Sc5As4Te (#71) by r2SCAN → G 59 GPa, Young's modulus E 143 GPa